{"formula": "B1 magnesium monoxide", "case": "substitutional F impurity at the O site paired with a substitutional F impurity at the O site (FO–FO), charge +1, spin 1/2, about D2h symmetry, nucleus: Mg with 4 O at 2.02 to 2.09 Å, with the most spin, mean of 2 alike", "xc": "HSE06 hybrid DFT", "remark": "this charge is never the stable one", "²⁵Mg quadrupolar coupling constant CQ [MHz]": -5.20, "quadrupolar asymmetry parameter ηQ": 0.65, "net unpaired spin inside the atomic Voronoi polyhedron [electrons]": 0.145, "PAW-sphere s spin population of the atom [electrons]": 0.032, "Np↑ − Np↓ in the atom's PAW sphere [electrons]": 0.014, "Nd↑ − Nd↓ in the atom's PAW sphere [electrons]": 0.003}
{"formula": "monoclinic gallium sesquioxide", "case": "substitutional Mg impurity at the Ga site paired with a substitutional N impurity at the O site (MgGa–NO), charge +3, spin 1/2, on the O site with 3 Ga at a mean 1.91 Å and the Ga site with 6 O at a mean 2.00 Å, about C1 symmetry, nucleus: Mg with 5 O at 1.93 to 2.17 Å, part of the defect, 2.62 Å from the atom with the most spin", "xc": "HSE06 hybrid DFT", "remark": "the sign means little, as η is near 1", "²⁵Mg quadrupolar coupling constant CQ [MHz]": -12.3, "quadrupolar asymmetry parameter ηQ": 0.96}
{"formula": "wurtzite aluminium nitride", "case": "substitutional C impurity at the N site paired with a substitutional Mg impurity at the Al site (CN–MgAl), charge -1, spin 1/2, about C3v symmetry, nucleus: Mg with 3 N at 2.01 to 2.02 Å and 1 C at 2.16 Å, part of the defect, 2.16 Å from the atom with the most spin", "xc": "PBEsol on HSE06 geometries", "²⁵Mg quadrupolar coupling constant CQ [MHz]": 12.7, "net unpaired spin inside the atomic Voronoi polyhedron [electrons]": 0.075}
{"formula": "4H-carborundum", "sg": "P63mc", "case": "substitutional Cl impurity at the C site paired with a substitutional Mg impurity at the Si site (ClC–MgSi), 4H polytype, charge 0, spin 1/2, on the hexagonal site of C and the quasi-cubic site of Si, about C1 symmetry, nucleus: Mg with 3 C at 2.02 to 2.03 Å and 1 Cl at 2.32 Å, part of the defect, 3.87 Å from the atom with the most spin", "xc": "r2SCAN on HSE06 geometries", "²⁵Mg quadrupolar coupling constant CQ [MHz]": 28.3, "net unpaired spin inside the atomic Voronoi polyhedron [electrons]": 0.001}
{"formula": "alpha-Al2O3", "sg": "R-3c", "case": "Mg on Al's site next to Mg on Al's site, charge 0, spin 1, about Ci symmetry, nucleus: Mg with 6 O at 1.90 to 2.25 Å, part of the defect, 2.01 Å from the atom with the most spin, mean of 2 alike", "xc": "HSE06 hybrid DFT", "²⁵Mg quadrupolar coupling constant CQ [MHz]": -7.94, "quadrupolar asymmetry parameter ηQ": 0.28, "net unpaired spin inside the atomic Voronoi polyhedron [electrons]": 0.003, "PAW-sphere s spin population of the atom [electrons]": -0.002, "Np↑ − Np↓ in the atom's PAW sphere [electrons]": -0.001, "Nd↑ − Nd↓ in the atom's PAW sphere [electrons]": 0.001}
{"formula": "ferroelectric orthorhombic hafnium(IV) oxide", "case": "substitutional Mg impurity at the Hf site paired with a substitutional Sc impurity at the Hf site (MgHf–ScHf), charge 0, spin 1/2, about C1 symmetry, nucleus: Mg with 7 O at 1.98 to 2.43 Å, part of the defect, 2.43 Å from the atom with the most spin", "xc": "DD-PBE0 on HSE06 geometries", "remark": "a lower, rearranged state exists; the electron may be partly the host's own", "²⁵Mg quadrupolar coupling constant CQ [MHz]": 9.48, "net unpaired spin inside the atomic Voronoi polyhedron [electrons]": -0.001}
{"formula": "ordered Hf0.5Zr0.5O2", "sg": "Pc", "case": "substitutional Mg impurity at the Hf site paired with a substitutional N impurity at the O site (MgHf–NO), polar orthorhombic phase, Hf and Zr in alternate (001) planes, charge +2, spin 1/2, on the O site with 2 Hf and 1 Zr at a mean 2.11 Å, about C1 symmetry, nucleus: Mg with 6 O at 1.93 to 2.33 Å and 1 N at 2.30 Å, part of the defect, 2.3 Å from the atom with the most spin", "xc": "r2SCAN on HSE06 geometries", "²⁵Mg quadrupolar coupling constant CQ [MHz]": 12.5, "net unpaired spin inside the atomic Voronoi polyhedron [electrons]": 0.004}
{"formula": "alpha-quartz silicon(IV) oxide", "sg": "P3221", "case": "substitutional Mg impurity at the Si site paired with a substitutional S impurity at the O site (MgSi–SO), charge +1, spin 1/2, about C1 symmetry, nucleus: Mg with 4 O at 1.84 to 2.16 Å, part of the defect, 3.45 Å from the atom with the most spin", "xc": "r2SCAN on HSE06 geometries", "remark": "this charge is never the stable one", "²⁵Mg quadrupolar coupling constant CQ [MHz]": 21.1, "net unpaired spin inside the atomic Voronoi polyhedron [electrons]": 0.000}